{"compound": "ZrSeS", "space_group": "P3m1", "method": "r²SCAN+rVV10", "m*e along the lightest axis [m0]": 0.51, "electron effective mass in the heaviest direction [m0]": 1.89, "splitting between the lowest and next conduction bands at the conduction band minimum [eV]": 2.27, "smallest vertical gap to the next band up among states near the conduction band edge [eV]": 2.08, "magnitude of the exchange splitting of the conduction band edge [eV]": 0.00, "hole effective mass in the lightest direction [m0]": 0.58}
{"compound": "open-framework Si (Si24)", "space_group": "No. 63", "method": "DFT-r2SCAN", "m*e along the lightest axis [m0]": 0.12, "electron effective mass in the heaviest direction [m0]": 2.41, "splitting between the lowest and next conduction bands at the conduction band minimum [eV]": 0.49, "smallest vertical gap to the next band up among states near the conduction band edge [eV]": 0.09, "magnitude of the exchange splitting of the conduction band edge [eV]": 0.00, "hole effective mass in the lightest direction [m0]": 0.16, "lab value": "Si (Fd-3m): hole mass 0.52 m_e (density-of-states, heavy and light bands, split-off band excluded); Si (phase not stated): electron mass 0.19 m_e (light electrons (smaller of two masses))"}
{"compound": "ScAsSe2S", "space_group": "No. 176", "method": "r²SCAN+rVV10", "m*e along the lightest axis [m0]": 0.21, "electron effective mass in the heaviest direction [m0]": 5.15, "splitting between the lowest and next conduction bands at the conduction band minimum [eV]": 0.06, "smallest vertical gap to the next band up among states near the conduction band edge [eV]": 0.00, "magnitude of the exchange splitting of the conduction band edge [eV]": 0.00, "hole effective mass in the lightest direction [m0]": 0.44}
{"compound": "Tl2SrF4", "space_group": "No. 139", "method": "DFT-r2SCAN", "m*e along the lightest axis [m0]": 0.51, "electron effective mass in the heaviest direction [m0]": 8.84, "electron density-of-states effective mass [m0]": 1.98, "splitting between the lowest and next conduction bands at the conduction band minimum [eV]": 0.05, "smallest vertical gap to the next band up among states near the conduction band edge [eV]": 0.00, "magnitude of the exchange splitting of the conduction band edge [eV]": 0.00}
{"compound": "MgSeO4", "space_group": "No. 63", "method": "DFT-r2SCAN", "m*e along the lightest axis [m0]": 0.41, "electron effective mass in the heaviest direction [m0]": 0.63, "splitting between the lowest and next conduction bands at the conduction band minimum [eV]": 1.46, "smallest vertical gap to the next band up among states near the conduction band edge [eV]": 1.33, "magnitude of the exchange splitting of the conduction band edge [eV]": 0.00, "hole effective mass in the lightest direction [m0]": 1.19}
{"compound": "Pd2HfS6", "space_group": "No. 164", "method": "r²SCAN+rVV10", "m*e along the lightest axis [m0]": 0.46, "electron effective mass in the heaviest direction [m0]": 3.48, "splitting between the lowest and next conduction bands at the conduction band minimum [eV]": 0.62, "smallest vertical gap to the next band up among states near the conduction band edge [eV]": 0.37, "magnitude of the exchange splitting of the conduction band edge [eV]": 0.00, "hole effective mass in the lightest direction [m0]": 1.30}
{"compound": "CuAu3Ga2Al2Te8", "space_group": "No. 81", "method": "a calculation of effective masses (r²SCAN on HSE06's structure, without spin-orbit coupling)", "m*e along the lightest axis [m0]": 0.07, "electron effective mass in the heaviest direction [m0]": 0.07, "electron density-of-states effective mass [m0]": 0.06, "splitting between the lowest and next conduction bands at the conduction band minimum [eV]": 0.86, "smallest vertical gap to the next band up among states near the conduction band edge [eV]": 0.78, "magnitude of the exchange splitting of the conduction band edge [eV]": 0.00}
{"compound": "Tl2WO4", "space_group": "No. 62", "method": "DFT-r2SCAN", "m*e along the lightest axis [m0]": 0.58, "electron effective mass in the heaviest direction [m0]": 0.97, "splitting between the lowest and next conduction bands at the conduction band minimum [eV]": 0.00, "smallest vertical gap to the next band up among states near the conduction band edge [eV]": 0.00, "magnitude of the exchange splitting of the conduction band edge [eV]": 0.00, "hole effective mass in the lightest direction [m0]": 1.67}
{"compound": "NaSc2PS2", "space_group": "No. 164", "method": "r²SCAN+rVV10", "m*e along the lightest axis [m0]": 0.38, "electron effective mass in the heaviest direction [m0]": 0.83, "splitting between the lowest and next conduction bands at the conduction band minimum [eV]": 1.72, "smallest vertical gap to the next band up among states near the conduction band edge [eV]": 1.55, "magnitude of the exchange splitting of the conduction band edge [eV]": 0.00, "hole effective mass in the lightest direction [m0]": 0.30}
{"compound": "ZnAlAsSe", "space_group": "R3m", "method": "r²SCAN+rVV10", "m*e along the lightest axis [m0]": 0.14, "electron effective mass in the heaviest direction [m0]": 0.16, "splitting between the lowest and next conduction bands at the conduction band minimum [eV]": 1.00, "smallest vertical gap to the next band up among states near the conduction band edge [eV]": 0.93, "magnitude of the exchange splitting of the conduction band edge [eV]": 0.00, "hole effective mass in the lightest direction [m0]": 0.39}
{"compound": "1T-HfSe2", "space_group": "P-3m1", "method": "r²SCAN+rVV10", "m*e along the lightest axis [m0]": 0.38, "electron effective mass in the heaviest direction [m0]": 1.75, "splitting between the lowest and next conduction bands at the conduction band minimum [eV]": 2.80, "smallest vertical gap to the next band up among states near the conduction band edge [eV]": 2.56, "magnitude of the exchange splitting of the conduction band edge [eV]": 0.00, "hole effective mass in the lightest direction [m0]": 0.33}
{"compound": "Se2S", "space_group": "No. 13", "method": "DFT-r2SCAN", "m*e along the lightest axis [m0]": 0.21, "electron effective mass in the heaviest direction [m0]": 4.97, "splitting between the lowest and next conduction bands at the conduction band minimum [eV]": 0.52, "smallest vertical gap to the next band up among states near the conduction band edge [eV]": 0.34, "magnitude of the exchange splitting of the conduction band edge [eV]": 0.00, "hole effective mass in the lightest direction [m0]": 0.78}